Simulation summary

With rev-vdW-DF2, we obtain for Pt(MeCp)Me3 adsorbed on bare θ-TaN(0001), ending in Ta (coverage 1.12 per nm², intact) (remark: partly dissociated, with a bond stretched by over 18%; the surface is metastable, as it has a lower form; at best metastable, as a reacted form is lower in r2SCAN+rVV10) a shortest Pt_ads–Ta_surf bond distance of 2.56 angstrom.
Calculations on the aqueous cleavage of the Si-N bond of Si(NH2)3-NH2 (a cluster model of silicon nitride) by HF2⁻ (1 further explicit water, etchant at 1 mol/L, an alternative to the lowest path found, associative path) with PBE0-D3(BJ)/SMD//B3LYP-D4 (remark: this method missed its lab check; with so few waters the barrier may be far off; ωB97M-V's Si-N barriers are far below those from measured etch rates) yield a Gibbs energy of activation at 25 °C taken as the largest increase from the reactants or any preceding minimum of 62.5 kJ mol⁻¹.
With ωB97X-D3(BJ), we obtain for gaseous MoO2(NH2)(iPr-amd)⁺ (doublet, cation of: amido(N,N'-diisopropylacetamidinato)dioxomolybdenum) a Mo–O distance (center to ligand) of 1.665 angstrom, a minimum Mo–N distance between central atom and ligand of 1.916 angstrom, a center-to-ligand d_max(Mo–N) of 2.273 angstrom, a N-Mo-N bond angle (min.) of 56 deg, a ∠(N–Mo–N)_max of 150 deg and a θ_min(N–Mo–O) of 89 deg.
With DFT-PBEsol, we obtain for aluminum at the coincidence-lattice interface between Ir(111) and the N-terminated (000-1) face of wurtzite-structure AlN (one solute atom per 0.77 nm², matched at 4:3 surface cells, rotated by 30°, AlN strained by 1% and 1%) (remark: not checked against measurements; an idealized interface, with no sites tried inside the AlN) an impurity segregation energy from substitutional solution in bulk iridium, energetically most favourable site (negative if bound) of -0.78 eV.
Calculations on vacancy-compensated La-doped Zn0.67Mg0.33O in the layered hexagonal phase, kept flat, with 4.17% La and 2.08% vacancies per cation site (stress-free, one quasi-random Zn29Mg16La2O48 cell) with HSE06 on r2SCAN+rVV10 geometries (remark: not checked against measurements) yield an energy difference from the wurtzite phase, E − E_wurtzite of 55.1 meV per formula unit.
With DFT-PBEsol, we obtain for the band of the bend of OH bonded to Si (the 3rd highest in wavenumber of 3 such; one mode per cell) at the reacting site before the step Ge-O-H* + Hf(NMe2)4 → Ge-O-Hf(NMe2)3* + HNMe2 (earlier: GeCl4 binds at O-H and loses Cl as HCl, then H2O replaces the grafted group's Cl with OH, releasing HCl (three times)) on SiO2(101) (α-cristobalite, 4.9 single silanols/nm²) (1.6 nm² cell) (remark: not checked against measurements; rough, from few k-points) an in-plane IR intensity per cell (x + y) of 61 km/mol.
Calculations on an intermediate of the gas-phase addition MoO2(acac)2 + BH3 → MoH(O)(BH2O)(acac)2 (singlet, with both the old and the new bonds; acac: acetylacetonate) with PW6B95-D3(BJ)//ωB97X-D3(BJ) (remark: not checked against measurements) yield a 298 K enthalpy referenced to the isolated reactants of -93.0 kJ mol⁻¹.
With DFT (r2SCAN), we obtain for an O atom (bonded to 1 In and 3 Zn; 2.85 Å from the defect) at an O vacancy holding one H (charge -1; as H on metal; the missing O was bonded to 1 In and 3 Zn; nearest metals Zn at 1.9 Å, Zn at 2.1 Å, In at 2.3 Å, Zn at 2.4 Å and Zn at 2.8 Å) in amorphous In-Zn oxide (In:Zn = 1:2) (remark: not checked against measurements; a learned potential made the glass; it may ionize in a larger cell; metals trap two of the electrons, and in HSE06 such forms are almost never as stable as charge +1; without the cell's charged background, about 0.2 eV higher per unit of positive charge; with the core hole its sign may differ) an O 1s binding energy shift in the initial-state approximation, relative to the O mean in the pristine film of -0.09 eV and an O 1s binding energy shift without final-state effects, relative to the same atom in the absence of the defect of -0.09 eV.
Calculations on the gas-phase dissociative ionization e⁻ + AlMe3(NMe3) → AlMe2(NMe3) + CH3⁺ + 2 e⁻ with CCSD(T)//ωB97X-D3(BJ) (remark: not checked against measurements) yield a thermodynamic threshold (T = 0 K) of 13.49 eV.
Calculations on Ag interstitial migration in zinc-blende ZnS (F-43m) (path: the lowest for long-range travel, charge +1) with DFT-PBEsol (remark: a rival form or path lies close; an unconfirmed saddle; not checked against measurements) yield a lowest eigenvalue of the saddle-point elastic dipole tensor relative to the orientation-averaged ground state (positive for lattice expansion) of -0.7 eV, an intermediate principal value of the saddle-point elastic dipole tensor relative to the orientation-averaged ground state (positive = expansive) of 3.2 eV and a largest principal value of the saddle-point elastic dipole tensor relative to the orientationally averaged ground-state dipole tensor (positive for lattice expansion) of 3.2 eV.
Calculations on the surface reaction MoCl5(a) → MoCl4(a) + Cl(a) on the Si termination of tetragonal MoSi2(112) in the presence of 6.5 preadsorbed Cl atoms per nm² (1.24 nm² cell) with harmonic transition-state theory on RPBE//rev-vdW-DF2 (remark: the barrier may be far too high, as the path may not begin at the reactant's lowest pose; the saddle has no imaginary mode on a rigid slab; the surface itself rearranges; the layer rearranges into a higher form than its reference, and a lower one may exist; may include a further rebuilding of the surface; the saddle is mainly another motion than the bond's breaking; may be too fast, as any rise to the separated fragments isn't counted; further bonds break past the saddle) yield a log10(reaction probability per collision from the gas) at 300 °C, site blocking by the layer ignored of -40.7.
With DD-r2SCAN, we obtain for the complex formed by a substitutional Au impurity and a native Si interstitial (Au(Si)–Si(i)) in diamond cubic silicon (Fd-3m) (in its lowest form at each charge) an algebraically smallest eigenvalue of Pij, the elastic dipole tensor, in the -1 charge state with EF at the valence-band edge (positive if the crystal expands) of 5.2 eV, an intermediate principal component of the defect elastic dipole in charge state -1, Fermi energy at the valence-band maximum, positive for a defect that expands the host of 5.2 eV and a P1 in the -1 charge state for EF = Ev (elastic dipole principal values ordered P1 ≥ P2 ≥ P3, positive for dilatation of the crystal) of 15.7 eV.